{"compound": "reaction Ru(C2H5)Cp(CO)2* → Ru(cyclo[CCHCHCHCH])(C2H5)(CO)2* + H* on Ru(0001) precovered with 3.1 C2H5 per nm²", "system": "cell cross-section 1.59 nm^2", "method": "r2SCAN+rVV10//rev-vdW-DF2", "remark": "the same calculation in rev-vdW-DF2 missed its lab check on clean surfaces' barriers", "intrinsic activation energy of the surface step, from the adsorbed reactant [eV]": 0.55, "apparent activation energy relative to the gas-phase reactant [eV]": -2.70, "transition-state destabilisation relative to the clean surface, both energies referenced to the gas (positive = less stable) [eV]": 0.47}
{"compound": "MoH(CO)(a) → MoH(a) + CO(a) on the molybdenum (110) surface", "method": "optB88-vdW//rev-vdW-DF2", "remark": "the same calculation in rev-vdW-DF2 missed its lab check", "intrinsic activation energy of the surface step, from the adsorbed reactant [eV]": 0.58}